Computed values

Ni at the coincidence-site interface formed by Rh(111) and wurtzite-type AlN(000$\bar{1}$) with N termination, solute replacing the most open Rh atom, one per 0.75 nm², 4:3 surface-cell coincidence, 30° rotation, strain on AlN -0.1% and -0.1% | r2SCAN (remark: not checked against measurements; an idealized interface, with no sites tried inside the AlN) | segregation energy relative to a substitutional site in bulk Rh (negative = favorable segregation): -0.37 eV
Mg segregated at the Σ5 (310)[001] symmetric tilt grain boundary in fcc Rh, one impurity atom per 0.91 nm² | RPBE (remark: the same calculation in r2SCAN missed its lab check) | segregation energy at the preferred site with respect to the substitutional position in bulk Rh (negative = exothermic): -0.50 eV
Mg at the Rh(111)/β-Si$_{3}$N$_{4}$(0001) coincidence interface, substituting for Rh 0.2 Å from the interface plane, one solute atom per 1.56 nm², matched at 25:3 surface cells, rotated by 30°, Si$_{3}$N$_{4}$ strained by 2% and 2% | r2SCAN (remark: not checked against measurements; an idealized interface, with no sites tried inside the Si3N4) | segregation energy relative to a substitutional site in bulk Rh (negative = favorable segregation): -0.88 eV
interfacial Zr in the Rh(111)/SiO$_{2}$(0001) coincidence interface (crystalline SiO$_{2}$, α-quartz structure, O-terminated), 1 solute per 0.81 nm², 13:4 surface unit cell match, twist angle 13.9°, SiO$_{2}$ strain -1.5% and -1.5% | r2SCAN (remark: not checked against measurements; an idealized interface, with no sites tried inside the SiO2) | segregation energy at the preferred site with respect to the substitutional position in bulk Rh (negative = exothermic): -3.61 eV